Q: What does r2SCAN meta-GGA give for Zr2AgAuZn4 in Amm2, orthorhombic?
A: The formation enthalpy is -0.31 eV per atom.

Task: estimate the HSE06 hybrid DFT result for Rh3Cu2 in R-3m, rhombohedral.
Answer: mean atomic volume 13.0 Å3/atom

Task: estimate the r2SCAN meta-GGA result for SrCoCdGa2 in P4/mmm, tetragonal.
Answer: mass density 6.239 g/cm3, ⟨d_NN⟩ 2.533 Å, a-axis length 4.607 Å, unit cell dimension c 4.996 Å and ⟨d_NN⟩ (Cd site, 2-fold coordination) 2.498 Å

Task: estimate the r2SCAN meta-GGA result for NiAg6Al in P4/mmm.
Answer: compression modulus 116 GPa

Task: estimate the r²SCAN+rVV10 result for Sr2PtNi3 in R-3m, rhombohedral.
Answer: mean atomic volume 17.2 Å3/atom

Task: estimate the r2SCAN meta-GGA result for FeHf2Ga2 in P4/mbm, tetragonal.
Answer: formation enthalpy -0.40 eV per atom

Task: estimate the r2SCAN meta-GGA result for Ag2CuSn in P3m1.
Answer: density of states N(E) averaged over approximately E_F ± 0.2 eV 0.340 states/eV per atom

Task: estimate the r2SCAN meta-GGA result for CaLaSe2 in P4/mmm (-1.5% biaxial strain in the (001) plane).
Answer: perpendicular strain ε_⊥ along the (001) normal 0.406 %

Task: estimate the HSE06 hybrid DFT result for Mg3CrO6 in R3, rhombohedral.
Answer: theoretical E_g 2.03 eV

Task: estimate the r2SCAN meta-GGA result for La2NiZnO6 in C2/m, monoclinic (remark: doubtful).
Answer: reciprocal of the direction-averaged inverse hole effective mass 1.145 m_0

Task: estimate the GGA-PBEsol result for EuMgSb in I4/mmm, tetragonal.
Answer: net magnetization 2.33 Bohr magnetons per atom

Q: What does PET-OMat-S (machine-learned potential) give for CuTaVO6 in P1, triclinic (remark: not the ground state)?
A: The mean atomic volume is 12.1 Å3/atom.